## Y2AgAu3Al4 in P-4m2, #115
PBEsol + SOC results
plasma frequency: 4.9 eV
rms Fermi velocity: 0.61 ×10⁶ m/s
density of states at the Fermi level for both spins: 0.46 per eV per atom
λ: 0.41
electron-phonon coupling parameter for transport: 0.43
phonon energy ħω where cumulative λtr(ω) reaches λtr/2: 12 meV

## CaRhIn in Pnma, #62
r2SCAN meta-GGA results
Drude plasma frequency in the a direction: 4.0 eV
plasma energy ħω_p in the b direction: 4.8 eV
plasma frequency ωp along c: 4.2 eV

## ordered Zr0.75Ti0.25N in R-3m, #166
r2SCAN meta-GGA results
plasma frequency: 7.0 eV
rms Fermi velocity: 0.79 ×10⁶ m/s
density of states at the Fermi level for both spins: 0.35 per eV per atom
λ: 0.83
electron-phonon coupling parameter for transport: 1.04
phonon energy ħω where cumulative λtr(ω) reaches λtr/2: 25 meV

## Sc4RuZnGa2 in R-3m, #166
r2SCAN meta-GGA results
Drude plasma frequency in the a direction: 3.0 eV
plasma frequency ωp along c: 2.9 eV

## Heusler Ni2HfGa
r2SCAN meta-GGA results
plasma frequency: 4.4 eV
rms Fermi velocity: 0.39 ×10⁶ m/s
density of states at the Fermi level for both spins: 0.68 per eV per atom
λ: 0.91
electron-phonon coupling parameter for transport: 1.01
phonon energy ħω where cumulative λtr(ω) reaches λtr/2: 7.3 meV

## Ta3W in Immm
PBEsol + SOC results
Drude plasma frequency in the a direction: 7.8 eV
plasma energy ħω_p in the b direction: 6.8 eV
plasma frequency ωp along c: 5.7 eV

## La2NiPtP2 in P-6m2
r2SCAN meta-GGA results
Drude plasma frequency in the a direction: 3.3 eV
plasma frequency ωp along c: 1.7 eV

## C49 ZrSi2
r2SCAN meta-GGA results
Drude plasma frequency in the a direction: 4.0 eV
plasma energy ħω_p in the b direction: 2.7 eV
plasma frequency ωp along c: 4.3 eV

## Li2MgIn in Fm-3m, #225
r2SCAN meta-GGA results
plasma frequency: 6.7 eV
rms Fermi velocity: 1.06 ×10⁶ m/s
density of states at the Fermi level for both spins: 0.29 per eV per atom
λ: 0.38
electron-phonon coupling parameter for transport: 0.36
phonon energy ħω where cumulative λtr(ω) reaches λtr/2: 12 meV

## NiSb3 in Im-3, #204
PBEsol + SOC results
plasma frequency: 3.6 eV
rms Fermi velocity: 0.44 ×10⁶ m/s
density of states at the Fermi level for both spins: 0.62 per eV per atom
λ: 0.44
electron-phonon coupling parameter for transport: 0.44
phonon energy ħω where cumulative λtr(ω) reaches λtr/2: 12 meV

## BaRh2Sn2 in I4/mmm, #139
PBEsol + SOC results
plasma frequency: 3.4 eV
rms Fermi velocity: 0.52 ×10⁶ m/s
logarithmic average phonon frequency ω_log: 9.2 meV
Allen–Dynes root-mean-square phonon frequency ω2: 12 meV
product λ⟨ω²⟩ of electron-phonon coupling strength and mean-square phonon energy: 42 meV²
λ-weighted median phonon energy: 8.3 meV

## YSc6S8 in Fm-3m, #225
r2SCAN meta-GGA results
plasma frequency: 4.4 eV
rms Fermi velocity: 0.62 ×10⁶ m/s
density of states at the Fermi level for both spins: 0.37 per eV per atom
λ: 0.43
electron-phonon coupling parameter for transport: 0.59
phonon energy ħω where cumulative λtr(ω) reaches λtr/2: 18 meV

## vulcanite CuTe in Pmmn
PBEsol + SOC results
Drude plasma frequency in the a direction: 7.6 eV
plasma energy ħω_p in the b direction: 4.6 eV
plasma frequency ωp along c: 1.4 eV

## Ti2Si in I4/mcm, #140
r2SCAN meta-GGA results
plasma frequency: 3.1 eV
rms Fermi velocity: 0.37 ×10⁶ m/s
density of states at the Fermi level for both spins: 0.42 per eV per atom
λ: 0.23
electron-phonon coupling parameter for transport: 0.25
phonon energy ħω where cumulative λtr(ω) reaches λtr/2: 25 meV

## Pd5SnSi in P4/mmm, #123
r2SCAN meta-GGA results
plasma frequency: 3.5 eV
rms Fermi velocity: 0.72 ×10⁶ m/s
logarithmic average phonon frequency ω_log: 13 meV
Allen–Dynes root-mean-square phonon frequency ω2: 18 meV
product λ⟨ω²⟩ of electron-phonon coupling strength and mean-square phonon energy: 40 meV²
λ-weighted median phonon energy: 13 meV

## HoAu2 in I4/mmm, #139
r2SCAN meta-GGA results
plasma frequency: 5.1 eV
rms Fermi velocity: 0.79 ×10⁶ m/s
logarithmic average phonon frequency ω_log: 9.0 meV
Allen–Dynes root-mean-square phonon frequency ω2: 11 meV
product λ⟨ω²⟩ of electron-phonon coupling strength and mean-square phonon energy: 25 meV²
λ-weighted median phonon energy: 8.7 meV

## TmCuAs2 in P4/nmm
r2SCAN meta-GGA results
plasma frequency: 5.4 eV
rms Fermi velocity: 1.09 ×10⁶ m/s
density of states at the Fermi level for both spins: 0.17 per eV per atom
λ: 0.45
electron-phonon coupling parameter for transport: 0.97
phonon energy ħω where cumulative λtr(ω) reaches λtr/2: 12 meV

## Mg2Ga in P-62c, #190
r2SCAN meta-GGA results
Drude plasma frequency in the a direction: 3.8 eV
plasma frequency ωp along c: 5.0 eV

## Zr5ZnSb3 in P63/mcm, #193
r2SCAN meta-GGA results
plasma frequency: 2.5 eV
rms Fermi velocity: 0.36 ×10⁶ m/s
density of states at the Fermi level for both spins: 0.39 per eV per atom
λ: 0.24
electron-phonon coupling parameter for transport: 0.25
phonon energy ħω where cumulative λtr(ω) reaches λtr/2: 17 meV

## CaRhSn2 in Cmcm
PBEsol + SOC results
plasma frequency: 4.0 eV
rms Fermi velocity: 0.60 ×10⁶ m/s
logarithmic average phonon frequency ω_log: 13 meV
Allen–Dynes root-mean-square phonon frequency ω2: 15 meV
product λ⟨ω²⟩ of electron-phonon coupling strength and mean-square phonon energy: 63 meV²
λ-weighted median phonon energy: 13 meV

## SrPdAs in P63/mmc, #194
r2SCAN meta-GGA results
Drude plasma frequency in the a direction: 5.7 eV
plasma frequency ωp along c: 1.1 eV

## HfCuSi2 in P4/nmm, #129
r2SCAN meta-GGA results
plasma frequency: 4.5 eV
rms Fermi velocity: 0.60 ×10⁶ m/s
density of states at the Fermi level for both spins: 0.33 per eV per atom
λ: 0.38
electron-phonon coupling parameter for transport: 0.38
phonon energy ħω where cumulative λtr(ω) reaches λtr/2: 23 meV

## Cu3Ag in P4/mmm, #123
r2SCAN meta-GGA results
Drude plasma frequency in the a direction: 8.8 eV
plasma frequency ωp along c: 8.4 eV

## HfCuGe in I4/mmm, #139
r2SCAN meta-GGA results
Drude plasma frequency in the a direction: 4.6 eV
plasma frequency ωp along c: 3.9 eV

## NbIr in P4/mmm
PBEsol + SOC results
plasma frequency: 7.7 eV
rms Fermi velocity: 0.65 ×10⁶ m/s
density of states at the Fermi level for both spins: 0.81 per eV per atom
λ: 0.88
electron-phonon coupling parameter for transport: 0.92
phonon energy ħω where cumulative λtr(ω) reaches λtr/2: 13 meV

## CaMgPd in Pnma, #62
r2SCAN meta-GGA results
plasma frequency: 4.6 eV
rms Fermi velocity: 0.67 ×10⁶ m/s
density of states at the Fermi level for both spins: 0.40 per eV per atom
λ: 0.18
electron-phonon coupling parameter for transport: 0.18
phonon energy ħω where cumulative λtr(ω) reaches λtr/2: 12 meV

## Nd2Zn5Sn in Cmcm, #63
r2SCAN meta-GGA results
plasma frequency: 3.0 eV
rms Fermi velocity: 0.42 ×10⁶ m/s
density of states at the Fermi level for both spins: 0.40 per eV per atom
λ: 0.42
electron-phonon coupling parameter for transport: 0.43
phonon energy ħω where cumulative λtr(ω) reaches λtr/2: 11 meV

## YTiPt6 in P4/mmm, #123
r2SCAN meta-GGA results
plasma frequency: 3.6 eV
rms Fermi velocity: 0.43 ×10⁶ m/s
density of states at the Fermi level for both spins: 0.43 per eV per atom
λ: 0.20
electron-phonon coupling parameter for transport: 0.19
phonon energy ħω where cumulative λtr(ω) reaches λtr/2: 13 meV

## SrAg4In8 in I4/mmm
r2SCAN meta-GGA results
Drude plasma frequency in the a direction: 5.2 eV
plasma frequency ωp along c: 5.4 eV

## Sc5ZrZn4 in P4/mmm
r2SCAN meta-GGA results
plasma frequency: 3.4 eV
rms Fermi velocity: 0.33 ×10⁶ m/s
logarithmic average phonon frequency ω_log: 14 meV
Allen–Dynes root-mean-square phonon frequency ω2: 18 meV
product λ⟨ω²⟩ of electron-phonon coupling strength and mean-square phonon energy: 160 meV²
λ-weighted median phonon energy: 14 meV

## Ti8C5 in R-3m, #166
r2SCAN meta-GGA results
plasma frequency: 1.9 eV
rms Fermi velocity: 0.24 ×10⁶ m/s
logarithmic average phonon frequency ω_log: 39 meV
Allen–Dynes root-mean-square phonon frequency ω2: 48 meV
product λ⟨ω²⟩ of electron-phonon coupling strength and mean-square phonon energy: 400 meV²
λ-weighted median phonon energy: 36 meV

## 1T-RhTe2
PBEsol + SOC results
Drude plasma frequency in the a direction: 5.6 eV
plasma frequency ωp along c: 4.2 eV